Computed values

formula	symmetry	system	method	remark	result
TiN(111) with a full monolayer of NH in the next-layer N positions	-	reaction N-H* + WF6 → N-WF5* + HF (first ligand exchange), 0.93 nm² supercell	rev-vdW-DF2//r2SCAN+rVV10	r2SCAN+rVV10 missed its lab check on barriers; a higher saddle may lie on the way; a lower path may exist; the path ends above the lowest product, and the step's own rise may be far lower	energetic span δE, max(Ej − Ei) with state j after state i, desorption included 1.98 eV
α-Al2O3	R-3c, No. 167	pair made of an oxygen vacancy defect and substitutional lanthanum on the aluminum site, most stable geometry for each charge state	HSE06	not checked against measurements	variation in defect formation energy with Fermi level at the top of the valence band, charge state +2, isotropic volume change of -1.5% 373 meV; variation in defect formation energy with Fermi level at the top of the valence band, charge state +2, isotropic volume change of +1.5% -375 meV; E_form(ε_biax = -2%) − E_form(ε_biax = 0), (001) plane, q = +2, EF = EV 597 meV; E_form(ε_biax = +2%) − E_form(ε_biax = 0), (001) plane, q = +2, EF = EV -314 meV; E_form(ε = -1%) − E_form(ε = 0), uniaxial σ ∥ [100], q = +2, EF = EV, lowest-energy orientation 90 meV; E_form(ε = +1%) − E_form(ε = 0), uniaxial σ ∥ [100], q = +2, EF = EV, lowest-energy orientation -72 meV
alpha-quartz SiO2	P3221	C on O's site next to interstitial Li, net spin 1 μB at charge +2 and 2 μB at charge +1, in a metastable form at charge +2	r2SCAN	one charge is never the lowest (negative U); it has rearranged away from the named sites; the pair isn't bound at some charges; one vibration describes it poorly; such values missed their lab check	effective phonon energy ħΩ in charge state +2, along the +2/+1 configuration coordinate 25 meV; SHR in charge state +1, from the geometry of charge state +2 24; effective phonon energy ħΩ in charge state +1, along the +2/+1 configuration coordinate 29 meV; 0 K emission peak width (FWHM) for capture of a CBM electron by the +2 charge state 0.52 eV
bare Ir(111)	-	band of the antisymmetric N-C stretch of CH3 bonded to N (mixed with the rock of CH3 bonded to N; the higher in wavenumber of 2 such; 3 modes per cell) at the reacting site after the step Hf(NMe2)4 → Hf(NMe2)3* + NMe2*, 1.0 nm² cell	r2SCAN+rVV10	such values missed their lab check in r2SCAN+rVV10; the product may have lower forms	intensity-weighted centroid of the harmonic frequencies 1167 cm⁻¹
NNb	P-6m2, No. 187	zinc diffusion by exchange with a vacancy, occupying the N lattice site, associated with a missing N atom	r2SCAN	-	Q_Bader(Zn), lowest-energy state -0.77 e; magnetic moment of the zinc atom in the minimum-energy configuration 0 Bohr magnetons; relaxation volume in the lowest-energy state 11.1 Å^3; d_min(Zn-Nb) in the lowest-energy configuration 2.33 Å; d_min(Zn-N) in the lowest-energy configuration 2.92 Å
Ge(100)-(2×1) with 0.5 ML OH and 0.5 ML H, one of each per dimer, every OH on the same side of the dimer row	-	reaction O-H* + AlMe2(OiPr) → O-AlMe(OiPr)* + CH4 (first ligand exchange), 1.28 nm² supercell	rev-vdW-DF2//r2SCAN+rVV10	not checked against measurements	precursor-state adsorption energy before reaction (negative = bound) -1.73 eV; E(separated products) − E(separated reactants) -1.94 eV; best-site reaction energy including product desorption, from separated reactants to separated products (best of the sites found) -2.52 eV; energy of the adsorbed products relative to the separated reactants, before desorption -2.07 eV; desorption energy E_des (gaseous product) 0.13 eV
IrSi	Pnma, No. 62	interstitial argon atom, most stable site, Ar next to 4 Ir and 5 Si, host Si/Ir displaced off the lattice sites, Ar taken from Ar gas	RPBE on rescaled r2SCAN geometries	not checked against measurements; the small cell strains the interstitial, raising its energy	energy of solution ΔE_sol (ZPE not included) 8.05 eV; solution energy with zero-point vibrational energy (ZPVE) evaluated at the r2SCAN level 8.09 eV
monoclinic (P21/c) ZrO2 with Y on 3.12% of the cation sites and Cl on 1.56% of the anion sites	-	stress-free, one quasi-random Zr31YO63Cl cell	r2SCAN+rVV10	-	mean Born charge of yttrium 3.99 e; mean Born charge of zirconium 5.29 e; mean Born charge of oxygen -2.65 e; mean Born charge of chlorine -1.20 e
SiHCl3* → SiHCl2* + Cl*, Ni/Si-terminated NiSi(111), 1.9 acac nm⁻² precoverage	-	1.54 nm² cell, acac: acetylacetonate	r2SCAN+rVV10//rev-vdW-DF2	the same calculation in rev-vdW-DF2 missed its lab check on clean surfaces' barriers; the path may rise further; only an estimate, as no saddle converged	activation barrier relative to the adsorbed reactant 0.36 eV; reverse barrier referenced to the products adsorbed separately 1.69 eV; transition-state level on the energy profile, with the gas-phase reactant as zero -0.15 eV
conversion of surface-bound HCOOH to surface-bound HCOO and one H adatom on Rh(211) with acac preadsorbed at an areal density of 1.7 nm⁻²	-	1.78 nm² cell, acac: acetylacetonate	rev-vdW-DF2	this method missed its lab check on clean surfaces' barriers; the clean surface's cell may differ in width	transition-state destabilization relative to the clean surface, both energies referenced to the gas (positive = less stable) -0.03 eV
gas-phase reaction Mo(Me-amd)3 → Mo(Me-amd)2 + Me-amd	-	Me-amd: N,N'-dimethylacetamidinato	a collision-limit estimate on r2SCAN-D4//PBE0-D3(BJ)	not checked against measurements	log10 of an upper bound on the high-pressure rate constant in s⁻¹ at 200 °C -16.7; log10 of an upper bound on the high-pressure rate constant in s⁻¹ at 300 °C -10.2; log10 of an upper bound on the high-pressure rate constant in s⁻¹ at 400 °C -5.6
beta-N4Si3	-	pair made of substitutional oxygen on the nitrogen site and substitutional boron on the silicon site, nitrogen site having 3 silicon neighbours, mean distance 1.74 Å, excess of spin-up over spin-down worth 1 μB at charge -1 and 0 μB at charge -2, charge -2 relaxed to a metastable form	HSE06	one charge is never the lowest (negative U); the pair isn't bound at some charges; such values missed their lab check	emission bandwidth at 0 K for hole capture by a center of charge -2 0.82 eV